DFT results

a-SiC:H with 42 at.% H (modeled as Si<sub>40</sub>C<sub>44</sub>H<sub>60</sub>), reaction Si-H + NH3 → Si-NH2 + H2 of one molecule with one Si-H bond, at one 1.48 Å bond picked as typical, with the attacked Si bonded to 1 H, 1 C and 2 Si, and the leaving H to 1 Si
functional: r2SCAN+rVV10
remark: this method missed its lab check on reaction energies; the glass is a bond-switching model
Gibbs free energy of reaction at 25 °C with the byproduct released to the gas phase and each gas at 1 bar: 0.25 eV
Gibbs free energy of reaction at 400 °C with the byproduct released to the gas phase and each gas at 1 bar: 0.36 eV
Gibbs free energy of reaction at 900 °C with the byproduct released to the gas phase and each gas at 1 bar: 0.44 eV

fluorosilicate glass (SiOF) with 7% F (modelled as Si36F8O68), reaction Si-F + H2O → Si-OH + HF of one molecule with one Si-F bond, at one 1.59 Å bond picked for a low transition state, with the attacked Si bonded to 1 F and 3 O, and the leaving F to 1 Si
functional: r2SCAN+rVV10
remark: this method missed its lab check on reaction energies; the glass is a bond-switching model
Gibbs free energy of reaction at 25 °C with the byproduct released to the gas phase and each gas at 1 bar: 0.32 eV
Gibbs free energy of reaction at 400 °C with the byproduct released to the gas phase and each gas at 1 bar: 0.36 eV
Gibbs free energy of reaction at 900 °C with the byproduct released to the gas phase and each gas at 1 bar: 0.40 eV

non-crystalline SiOCN with 11 atom % H (represented by Si<sub>40</sub>O<sub>40</sub>N<sub>18</sub>C<sub>10</sub>H<sub>14</sub>), reaction Si-N + H2 → Si-H + H-N of one molecule with one Si-N bond, at one 1.73 Å bond picked for a low transition state, with the attacked Si bonded to 2 O, 1 N and 1 C, and the leaving N to 3 Si at angles of 107° and 135° to the bond
functional: r2SCAN+rVV10
remark: this method missed its lab check on reaction energies; the glass is a bond-switching model; the attacked bond doesn't fully break
Δ<sub>r</sub>G at 25 °C and gas partial pressures of 1 bar each: 2.06 eV
Δ<sub>r</sub>G at 400 °C and gas partial pressures of 1 bar each: 2.56 eV
Δ<sub>r</sub>G at 900 °C and gas partial pressures of 1 bar each: 3.24 eV

hydrogenated amorphous silicon nitride (SiN:H) with 20% H (modelled as Si44N62H26), reaction Si-H + H2S → Si-SH + H2 of one molecule with one Si-H bond, at one 1.47 Å bond picked as typical, with the attacked Si bonded to 1 H and 3 N, and the leaving H to 1 Si
functional: r2SCAN+rVV10
remark: this method missed its lab check on reaction energies; the glass is a bond-switching model
Gibbs free energy of reaction at 25 °C with the byproduct released to the gas phase and each gas at 1 bar: -0.06 eV
Gibbs free energy of reaction at 400 °C with the byproduct released to the gas phase and each gas at 1 bar: 0.06 eV
Gibbs free energy of reaction at 900 °C with the byproduct released to the gas phase and each gas at 1 bar: 0.18 eV

glassy Si<sub>3</sub>N<sub>4</sub>, reaction Si-N + H2S → Si-SH + H-N of one molecule with one Si-N bond, at one 1.78 Å bond picked for a low transition state, with the attacked Si bonded to 4 N, and the leaving N to 3 Si at angles of 116° and 125° to the bond
functional: r2SCAN+rVV10
remark: this method missed its lab check on reaction energies; a learned potential made the glass; other bonds change too; the molecule splits at another bond first; the attacked bond doesn't fully break
Δ<sub>r</sub>G at 25 °C and gas partial pressures of 1 bar each: 3.19 eV
Δ<sub>r</sub>G at 400 °C and gas partial pressures of 1 bar each: 3.89 eV
Δ<sub>r</sub>G at 900 °C and gas partial pressures of 1 bar each: 4.78 eV

borophosphosilicate glass (Si<sub>28</sub>B<sub>6</sub>P<sub>4</sub>O<sub>75</sub>, B:P:Si = 3:2:14), reaction B-O + H2 → B-H + H-O of one molecule with one B-O bond, at one 1.36 Å bond picked for a low product, with the attacked B bonded to 3 O, and the leaving O to 1 B and 1 Si at an angle of 149° to the bond
functional: r2SCAN+rVV10
remark: this method missed its lab check on reaction energies; the glass is a bond-switching model; other bonds change too
Δ<sub>r</sub>G at 25 °C and gas partial pressures of 1 bar each: 0.91 eV
Δ<sub>r</sub>G at 400 °C and gas partial pressures of 1 bar each: 1.33 eV
Δ<sub>r</sub>G at 900 °C and gas partial pressures of 1 bar each: 1.90 eV

hydrogenated amorphous silicon carbonitride (a-SiCN:H, 39 at.% H, Si<sub>36</sub>N<sub>22</sub>C<sub>28</sub>H<sub>54</sub> cell), reaction Si-C + CH3OH → Si-OCH3 + H-C of one molecule with one Si-C bond, at one 1.89 Å bond picked as typical, with the attacked Si bonded to 3 N and 1 C, and the leaving C to 2 H and 2 Si at angles of 107°, 110° and 115° to the bond
functional: r2SCAN+rVV10
remark: this method missed its lab check on reaction energies; the glass is a bond-switching model
Δ<sub>r</sub>G at 25 °C and gas partial pressures of 1 bar each: 0.95 eV
Δ<sub>r</sub>G at 400 °C and gas partial pressures of 1 bar each: 1.68 eV
Δ<sub>r</sub>G at 900 °C and gas partial pressures of 1 bar each: 2.61 eV

amorphous sp²-bonded BN, reaction B-N + NH3 → B-NH2 + H-N of one molecule with one B-N bond, at one 1.46 Å bond picked as typical, with the attacked B bonded to 3 N, and the leaving N to 3 B at angles of 106° and 128° to the bond
functional: r2SCAN+rVV10
remark: this method missed its lab check on reaction energies; the glass is a bond-switching model; other bonds change too
Δ<sub>r</sub>G at 25 °C and gas partial pressures of 1 bar each: 0.78 eV
Δ<sub>r</sub>G at 400 °C and gas partial pressures of 1 bar each: 1.43 eV
Δ<sub>r</sub>G at 900 °C and gas partial pressures of 1 bar each: 2.26 eV

amorphous SiO2 with one OH group to six Si (modelled as Si36O75H6), reaction Si-OH + H2O → Si-OH + H2O of one molecule with one Si-OH bond, at one 1.61 Å bond picked as typical, with the attacked Si bonded to 4 O, and the leaving O to 1 H and 1 Si at an angle of 127° to the bond
functional: r2SCAN+rVV10
remark: this method missed its lab check on reaction energies; the glass is a bond-switching model; an exchange, so it measures only a rearrangement of the glass
Gibbs free energy of reaction at 25 °C with the byproduct released to the gas phase and each gas at 1 bar: 0.00 eV
Gibbs free energy of reaction at 400 °C with the byproduct released to the gas phase and each gas at 1 bar: 0.00 eV
Gibbs free energy of reaction at 900 °C with the byproduct released to the gas phase and each gas at 1 bar: 0.00 eV

amorphous carbon-doped silicon oxide (SiCOH) with a methyl/Si molar ratio of unity (represented by Si<sub>22</sub>C<sub>22</sub>O<sub>33</sub>H<sub>66</sub>), reaction Si-O + HCl → Si-Cl + H-O of one molecule with one Si-O bond, at one 1.61 Å bond picked as typical, with the attacked Si bonded to 3 O and 1 C, and the leaving O to 2 Si at an angle of 149° to the bond
functional: r2SCAN+rVV10
remark: this method missed its lab check on reaction energies; the glass is a bond-switching model
Δ<sub>r</sub>G at 25 °C and gas partial pressures of 1 bar each: 0.98 eV
Δ<sub>r</sub>G at 400 °C and gas partial pressures of 1 bar each: 1.54 eV
Δ<sub>r</sub>G at 900 °C and gas partial pressures of 1 bar each: 2.25 eV

amorphous Si4O5N2, reaction Si-N + NH3 → Si-NH2 + H-N of one molecule with one Si-N bond, at one 1.84 Å bond picked for a low transition state and for a low product, with the attacked Si bonded to 3 O and 1 N, and the leaving N to 3 Si at angles of 110° and 142° to the bond
functional: r2SCAN+rVV10
remark: this method missed its lab check on reaction energies; a learned potential made the glass; the molecule falls apart with no barrier
Δ<sub>r</sub>G at 25 °C and gas partial pressures of 1 bar each: -1.28 eV
Δ<sub>r</sub>G at 400 °C and gas partial pressures of 1 bar each: -0.63 eV
Δ<sub>r</sub>G at 900 °C and gas partial pressures of 1 bar each: 0.20 eV

Si<sub>27</sub>C<sub>18</sub>O<sub>45</sub>H<sub>54</sub> supercell representing low-k OSG (SiCOH) with 2 terminal methyls per 3 Si, reaction Si-O + HCl → Si-Cl + H-O of one molecule with one Si-O bond, at one 1.64 Å bond picked for a low product, with the attacked Si bonded to 3 O and 1 C, and the leaving O to 2 Si at an angle of 140° to the bond
functional: r2SCAN+rVV10
remark: this method missed its lab check on reaction energies; the glass is a bond-switching model
Δ<sub>r</sub>G at 25 °C and gas partial pressures of 1 bar each: 0.31 eV
Δ<sub>r</sub>G at 400 °C and gas partial pressures of 1 bar each: 0.85 eV
Δ<sub>r</sub>G at 900 °C and gas partial pressures of 1 bar each: 1.55 eV

glassy Al<sub>2</sub>O<sub>3</sub>, reaction Al-O + HBr → Al-Br + H-O of one molecule with one Al-O bond, at one 1.79 Å bond picked as typical, with the attacked Al bonded to 4 O, and the leaving O to 3 Al at angles of 125° and 134° to the bond
functional: r2SCAN+rVV10
remark: this method missed its lab check on reaction energies; a learned potential made the glass; other bonds change too; the search is unsure in glasses with a metal; the molecule falls apart with no barrier
Δ<sub>r</sub>G at 25 °C and gas partial pressures of 1 bar each: 3.85 eV
Δ<sub>r</sub>G at 400 °C and gas partial pressures of 1 bar each: 4.49 eV
Δ<sub>r</sub>G at 900 °C and gas partial pressures of 1 bar each: 5.32 eV

glassy Y<sub>2</sub>O<sub>3</sub>, reaction Y-O + HF → Y-F + H-O of one molecule with one Y-O bond, at one 2.18 Å bond picked for a low product, with the attacked Y bonded to 6 O, and the leaving O to 3 Y at angles of 98° and 110° to the bond
functional: r2SCAN+rVV10
remark: this method missed its lab check on reaction energies; a learned potential made the glass; other bonds change too; the search is unsure in glasses with a metal; the molecule falls apart with no barrier; the attacked bond doesn't fully break
Δ<sub>r</sub>G at 25 °C and gas partial pressures of 1 bar each: -2.04 eV
Δ<sub>r</sub>G at 400 °C and gas partial pressures of 1 bar each: -1.47 eV
Δ<sub>r</sub>G at 900 °C and gas partial pressures of 1 bar each: -0.73 eV

non-crystalline SiBCN with 8 atom % H (represented by Si<sub>28</sub>B<sub>24</sub>N<sub>54</sub>C<sub>8</sub>H<sub>10</sub>), reaction B-N + H2 → B-H + H-N of one molecule with one B-N bond, at one 1.44 Å bond picked for a low product, with the attacked B bonded to 2 N and 1 C, and the leaving N to 1 H and 2 B at angles of 104° and 114° to the bond
functional: r2SCAN+rVV10
remark: this method missed its lab check on reaction energies; the glass is a bond-switching model; this glass's gap and easiest reactions may be those of defects
Δ<sub>r</sub>G at 25 °C and gas partial pressures of 1 bar each: -1.00 eV
Δ<sub>r</sub>G at 400 °C and gas partial pressures of 1 bar each: -0.57 eV
Δ<sub>r</sub>G at 900 °C and gas partial pressures of 1 bar each: 0.01 eV

a-Si:H with 10 at.% H (H<sub>12</sub>Si<sub>108</sub> model), reaction Si-H + HF → Si-F + H2 of one molecule with one Si-H bond, at one 1.49 Å bond picked for a low transition state, with the attacked Si bonded to H at 1.49, H at 1.49, Si at 2.30 and Si at 2.30 Å, and the leaving H to Si at 1.49 Å, the 2nd of 2 such
functional: r2SCAN+rVV10
remark: this method missed its lab check on reaction energies; a learned potential made the glass; some cells of the glass have a lower form
Gibbs free energy of reaction at 25 °C with the byproduct released to the gas phase and each gas at 1 bar: -1.06 eV
Gibbs free energy of reaction at 400 °C with the byproduct released to the gas phase and each gas at 1 bar: -0.98 eV
Gibbs free energy of reaction at 900 °C with the byproduct released to the gas phase and each gas at 1 bar: -0.90 eV

amorphous Sc2O3, reaction Sc-O + H2O → Sc-OH + H-O of one molecule with one Sc-O bond, at one 2.14 Å bond picked as typical, with the attacked Sc bonded to 6 O, and the leaving O to 4 Sc at angles of 97°, 98° and 118° to the bond
functional: r2SCAN+rVV10
remark: this method missed its lab check on reaction energies; a learned potential made the glass; other bonds change too; the search is unsure in glasses with a metal; the attacked bond doesn't fully break
Δ<sub>r</sub>G at 25 °C and gas partial pressures of 1 bar each: 2.02 eV
Δ<sub>r</sub>G at 400 °C and gas partial pressures of 1 bar each: 2.67 eV
Δ<sub>r</sub>G at 900 °C and gas partial pressures of 1 bar each: 3.50 eV

glassy Al<sub>2</sub>SiO<sub>5</sub>, reaction Si-O + NH3 → Si-NH2 + H-O of one molecule with one Si-O bond, at one 1.57 Å bond picked for a low transition state, with the attacked Si bonded to 4 O, and the leaving O to 1 Si and 1 Al at an angle of 147° to the bond
functional: r2SCAN+rVV10
remark: this method missed its lab check on reaction energies; a learned potential made the glass; other bonds change too; the search is unsure in glasses with a metal; the attacked bond doesn't fully break
Δ<sub>r</sub>G at 25 °C and gas partial pressures of 1 bar each: 0.65 eV
Δ<sub>r</sub>G at 400 °C and gas partial pressures of 1 bar each: 1.30 eV
Δ<sub>r</sub>G at 900 °C and gas partial pressures of 1 bar each: 2.13 eV

glassy ZrSiO<sub>4</sub>, reaction Zr-O + H2O → Zr-OH + H-O of one molecule with one Zr-O bond, at one 2.23 Å bond picked as typical, with the attacked Zr bonded to 7 O, and the leaving O to 4 Zr at angles of 97°, 109° and 140° to the bond
functional: r2SCAN+rVV10
remark: this method missed its lab check on reaction energies; a learned potential made the glass; other bonds change too; the search is unsure in glasses with a metal; the attacked bond doesn't fully break
Δ<sub>r</sub>G at 25 °C and gas partial pressures of 1 bar each: 1.33 eV
Δ<sub>r</sub>G at 400 °C and gas partial pressures of 1 bar each: 2.00 eV
Δ<sub>r</sub>G at 900 °C and gas partial pressures of 1 bar each: 2.88 eV

a-SiOC (9 at.% C, H-free, Si<sub>42</sub>C<sub>10</sub>O<sub>64</sub> supercell), reaction Si-C + HF → Si-F + H-C of one molecule with one Si-C bond, at one 2.05 Å bond picked for a low transition state, with the attacked Si bonded to 2 O and 2 C, and the leaving C to 4 Si at angles of 100°, 101° and 113° to the bond
functional: r2SCAN+rVV10
remark: this method missed its lab check on reaction energies; the glass is a bond-switching model
Δ<sub>r</sub>G at 25 °C and gas partial pressures of 1 bar each: -0.94 eV
Δ<sub>r</sub>G at 400 °C and gas partial pressures of 1 bar each: -0.33 eV
Δ<sub>r</sub>G at 900 °C and gas partial pressures of 1 bar each: 0.48 eV

Si<sub>32</sub>P<sub>4</sub>O<sub>74</sub> supercell representing PSG with Si/P = 8, reaction Si-O + HCl → Si-Cl + H-O of one molecule with one Si-O bond, at one 1.63 Å bond picked for a low transition state, with the attacked Si bonded to 4 O, and the leaving O to 2 Si at an angle of 137° to the bond
functional: r2SCAN+rVV10
remark: this method missed its lab check on reaction energies; the glass is a bond-switching model
Δ<sub>r</sub>G at 25 °C and gas partial pressures of 1 bar each: 1.01 eV
Δ<sub>r</sub>G at 400 °C and gas partial pressures of 1 bar each: 1.57 eV
Δ<sub>r</sub>G at 900 °C and gas partial pressures of 1 bar each: 2.28 eV

CH<sub>2</sub>-bridged OSG (SiCOH) with CH<sub>2</sub> at 25% of the bridging sites (modeled as Si<sub>32</sub>C<sub>16</sub>O<sub>48</sub>H<sub>32</sub>), reaction Si-O + NH3 → Si-NH2 + H-O of one molecule with one Si-O bond, at one 1.62 Å bond picked as typical, with the attacked Si bonded to 4 O, and the leaving O to 2 Si at an angle of 136° to the bond
functional: r2SCAN+rVV10
remark: this method missed its lab check on reaction energies; the glass is a bond-switching model
Δ<sub>r</sub>G at 25 °C and gas partial pressures of 1 bar each: 1.73 eV
Δ<sub>r</sub>G at 400 °C and gas partial pressures of 1 bar each: 2.34 eV
Δ<sub>r</sub>G at 900 °C and gas partial pressures of 1 bar each: 3.10 eV

silicon-rich hydrogenated amorphous silicon nitride (SiN:H) with 13% H (modelled as Si52N56H16), reaction Si-N + NH3 → Si-NH2 + H-N of one molecule with one Si-N bond, at one 1.75 Å bond picked as typical, with the attacked Si bonded to 4 N, and the leaving N to 3 Si at angles of 118° and 127° to the bond
functional: r2SCAN+rVV10
remark: this method missed its lab check on reaction energies; the glass is a bond-switching model; the attacked bond doesn't fully break
Δ<sub>r</sub>G at 25 °C and gas partial pressures of 1 bar each: 2.29 eV
Δ<sub>r</sub>G at 400 °C and gas partial pressures of 1 bar each: 2.92 eV
Δ<sub>r</sub>G at 900 °C and gas partial pressures of 1 bar each: 3.71 eV

glassy La<sub>2</sub>Si<sub>2</sub>O<sub>7</sub>, reaction La-O + H2O → La-OH + H-O of one molecule with one La-O bond, at one 2.64 Å bond picked as typical, with the attacked La bonded to 8 O, and the leaving O to 1 Si and 3 La at angles of 94°, 98° and 113° to the bond
functional: r2SCAN+rVV10
remark: this method missed its lab check on reaction energies; a learned potential made the glass; other bonds change too; the search is unsure in glasses with a metal; the attacked bond doesn't fully break
Δ<sub>r</sub>G at 25 °C and gas partial pressures of 1 bar each: 0.22 eV
Δ<sub>r</sub>G at 400 °C and gas partial pressures of 1 bar each: 0.87 eV
Δ<sub>r</sub>G at 900 °C and gas partial pressures of 1 bar each: 1.69 eV